| Crystal | Space group | Case | Method | Remark | Electron work function [eV] |
|---|---|---|---|---|---|
| Mg2CuAl | P4mm | (110) surface, 6.4 Å film | PBEsol | - | 3.93 |
| CuTeSe | P213 | (001) surface, 12.6 Å film | OFR2 | - | 4.82 |
| HfZr<sub>2</sub>Zn<sub>3</sub> | P4/mmm | (110) face, 9.3 Å thin film | r2SCAN+SOC | - | 4.16 |
| VSiSb | P4/nmm | (100) surface, 5.3 Å film | r2SCAN | - | 4.38 |
| Nb<sub>4</sub>V<sub>2</sub>Mo<sub>3</sub> | P-3m1 | (10-10) face, 11.6 Å thin film | r2SCAN | - | 3.86 |
| Sr2CuO2ClBr | I4mm | (100) surface, 9.8 Å film | r2SCAN | - | 4.26 |
| Ta2WMo6 | - | (100) film, about 12 Å thick (on the ordered crystal's own axes) | PBEsol | - | 4.04 |
| MgSn<sub>5</sub> | P-62m | (10-10) face, 4.9 Å thin film | PBEsol | - | 4.24 |
| MnRuCoSi | F-43m | (110) face, 4.0 Å thin film | PBEsol | - | 4.73 |
| AuInBi | P63mc | (11-20) surface, 4.5 Å film | rev-vdW-DF2 | - | 4.27 |
| Au2Sb | P63/mmc | (0001) surface, 4.3 Å film | LDA | - | 4.35 |
| YPo | Fm-3m | (10-10) surface, 3.8 Å film | PBEsol | - | 3.80 |
| Ti<sub>3</sub>GaN | P4/mbm | (100) face, 14.1 Å thin film | LDA | - | 2.69 |
| V5Cr4Zn | P4/mmm | (101) surface, 11.4 Å film | r2SCAN+rVV10 | - | 3.93 |
| Rh4Ni3Ge | I4/mmm | (100) surface, 5.7 Å film | HSE06 | doubtful | 4.74 |
| TiAl<sub>8</sub> | I4/mmm | (001) face, 3.9 Å thin film | GAM | - | 4.20 |
| Pu<sub>2</sub>Pt<sub>2</sub>In | P4/mbm | (100) face, 11.3 Å thin film | r2SCAN | not the ground state | 3.15 |
| InBiO<sub>2</sub> | - | (10-10)-oriented film, ~9 Å thick, indexed on the ordered crystal's axes, outermost Bi replaced by As | PBEsol | - | 4.41 |
| Mg<sub>2</sub>Ga<sub>2</sub>Al<sub>3</sub> | C2/m | (100) face, 9.5 Å thin film | mBEEF | - | 4.18 |
| LaCo<sub>2</sub>As<sub>2</sub> | I4/mmm | (101) face, 3.7 Å thin film | optB86b-vdW | - | 4.71 |
| LaSn | - | (001)-oriented film, around 13 angstroms thick, outermost lanthanum swapped out for strontium | HSE06 | - | 3.17 |
| Sc<sub>5</sub>MoN<sub>6</sub> | C2/m | (010) face, 4.7 Å thin film | HSE06 | doubtful | 2.24 |
| Ru<sub>4</sub>Pt<sub>3</sub> | I4/mmm | (110) face, 3.8 Å thin film | r2SCAN | - | 5.36 |
| Rh<sub>2</sub>Sn<sub>3</sub> | P6<sub>3</sub>/mmc | (11-20) face, 8.3 Å thin film | HSE06 | - | 4.48 |